Q: What does r2SCAN give for a v_Cr^{0} center in CrMo3N4 (space group P-3m1, #164) (32-atom cell)?
A: The density of states N(E) averaged over approximately EF ± 0.4 eV is 0.321 states/eV per atom, the spin polarisation of the electronic states near the Fermi level is -8.09 %, the total magnetic moment per cell is 8.629 Bohr magnetons and the largest local spin magnetic moment μ_spin is 2.294 Bohr magnetons.

Q: What does PBE give for a Ga_Pb center (site 1 of 2) in MoWPb2O8 (space group C2, #5) (1 in 4)?
A: The total magnetic moment per cell is 1 Bohr magnetons and the largest local spin magnetic moment μ_spin is 0.409 Bohr magnetons.

Q: What does PBEsol give for the (110) surface of ScCuSe2 (space group I-42d, #122) (8.0 Å film)?
A: The electron affinity (EA) is 5.00 eV.

Task: estimate the PBE result for an In_As^{0} center in AlInAsSb (space group R3m, #160) (28-atom cell).
Answer: average outward displacement of the defect's nearest neighbors 0.129 Å and largest displacement of a host atom 0.258 Å

Q: What does rev-vdW-DF2 give for a Ni_Li center (3-fold site) in SnCaLi (space group P-6m2, #187) (1 in 12) (remark: doubtful: it includes the strain energy of another functional's geometry)?
A: The substitution energy is 1.00 eV.

Task: estimate the PBEsol result for TiHfSrBaO6 (space group Pmmm, #47).
Answer: Hf–neighbour distance averaged over the 6 closest atoms 2.053 Å

Task: estimate the r2SCAN result for a P_O center (site 4 of 6) in Zn5CdO6 (space group P3m1, #156) (16.7% P) (remark: doubtful).
Answer: total magnetic moment per cell 0.210 Bohr magnetons and largest local spin magnetic moment μ_spin 0.097 Bohr magnetons

Q: What does HSE06@PBE give for the (11-20) surface of wurtzite gallium(III) arsenide (8.1 Å film)?
A: The computed Eg^dir is 1.972 eV.
In the lab, bulk GaAs (zincblende, F-43m) shows a band gap of 1.4 eV.